Au2BrI, Cl substituting for I in a sheet, 1 in 9 / MS2 (remark: doubtful) / ionization potential: 5.0 eV
tetragonal Sr3Ga2O6(101) slab (space group I4/mmm, tetragonal), 11.3 Å film / DFT-r2SCAN / ionization potential: 5.0 eV
tetragonal Tl2HgGeTe4(100) slab (space group I-42m, tetragonal), 12.5 Å film / DFT-HSE06 / ionization potential: 5.5 eV
rhombohedral Cs3Rb2CuSb2(11-20) slab (space group R-3m, rhombohedral), 12.5 Å film / DFT-r2SCAN / ionization potential: 2.2 eV
W2Se3Te, sheet / DFT (LDA) (remark: doubtful) / ionization potential: 5.3 eV
CuAl2Se3I (space group Cm), (010) surface, 3.9 Å film / DFT-r2SCAN / ionization potential: 5.6 eV
CdZn3Se3Te (space group P3m1), (11-20) surface, 6.2 Å film / DFT-HSE06 / ionization potential: 6.1 eV
CsRbPtC2 (space group P3m1), (11-20) surface, 5.5 Å film / DFT (LDA) / ionization potential: 1.6 eV
cubic SnO2(001) slab (space group Fd-3m, cubic), 8.9 Å film / DFT (LDA) / ionization potential: 6.7 eV [measured: SnO2 (P42/mnm): ionisation energy = 8.6 eV]
rhombohedral BSe (space group R-3m, rhombohedral), atomically thin sheet, 4 layers / HSE12 / ionization potential: 5.7 eV
alpha-cristobalite GeO2(001) slab (space group P41212, tetragonal), 9.0 Å film / DFT-HSE06 / ionization potential: 9.2 eV
rhombohedral RbLaS2(11-20) slab (space group R-3m, rhombohedral), 6.4 Å film / DFT-PBEsol / ionization potential: 4.0 eV
monoclinic CsTlF2(001) slab (space group C2/m, monoclinic), 16.2 Å film / DFT (LDA) / ionization potential: 5.6 eV
trigonal La2GeI2 (space group P-3m1, trigonal), atomically thin sheet, 1 layer / r²SCAN+rVV10 / ionization potential: 5.1 eV
ScCrO4 (space group I41/amd), (110) surface, 9.5 Å film / DFT-r2SCAN / ionization potential: 5.2 eV
orthorhombic ordered Mg0.5Zn0.5Te(100) slab (space group Pna21, orthorhombic), 11.4 Å film / DFT (LDA) / ionization potential: 5.7 eV
CdI2, Br incorporated on the I sublattice in a sheet, 1 in 24 / HISS / ionization potential: 7.4 eV
monoclinic CsSnFBr2(010) slab (space group P21/m, monoclinic), 8.7 Å film / optB88-vdW (remark: doubtful: the cells may differ in a second way, such as a distortion that only some of them made, so their differences needn't come from the stated change) / ionization potential: 5.5 eV
Sc2Bi2Sb2Te9, neutral Te vacancy (site 3 of 9) in a sheet, 30-atom cell / DFT-PBEsol (remark: doubtful) / ionization potential: 4.6 eV
tetragonal ordered Ga0.2Al0.8N(110) slab (space group I4/m, tetragonal), 18.3 Å film / r²SCAN+D4 / ionization potential: 5.3 eV
monoclinic Ba5Bi2O2(001) slab (space group C2/m, monoclinic), 15.5 Å film / DFT-HSE06 / ionization potential: 3.0 eV
Na3Ba3As2Bi, slab model of the (10-10) surface, about 7 Å thick (on the ordered crystal's own axes), with Ca for the outermost Ba / HLE17 / ionization potential: 3.4 eV
tetragonal ScCuOS(100) slab (space group P4/nmm, tetragonal), 14.4 Å film / OFR2 (remark: doubtful: the cells may differ in a second way, such as a distortion that only some of them made, so their differences needn't come from the stated change) / ionization potential: 4.0 eV
In4AlP3Sb2 (space group I-4m2), (100) surface, 4.3 Å film / DFT-PBEsol / ionization potential: 4.7 eV
CsCaSbBr6 (space group P312), (11-20) surface, 7.3 Å film / optB88-vdW / ionization potential: 6.9 eV
monoclinic La3NPSb(001) slab (space group P21/m, monoclinic), 9.2 Å film / DFT-HSE06 / ionization potential: 3.0 eV
tetragonal Cs2MgCl4(100) slab (space group I4/mmm, tetragonal), 10.1 Å film / DFT-PBEsol / ionization potential: 5.7 eV
GeS, atomically thin sheet / DFT-HSE06 (remark: doubtful) / ionization potential: 7.1 eV
Pb4SSe2Te (space group P4/mmm), (110) surface, 12.3 Å film / HISS+SOC / ionization potential: 4.7 eV
monoclinic BaCuBiTe3(010) slab (space group P21/m, monoclinic), 4.4 Å film / HLE16 / ionization potential: 5.6 eV
4H-PbI2, atomically thin sheet, 4 layers / PBEsol+D3 / ionization potential: 6.0 eV
SrSnS2 (space group Pmn21), (100) surface, 10.4 Å film / DFT-HSE06 / ionization potential: 4.1 eV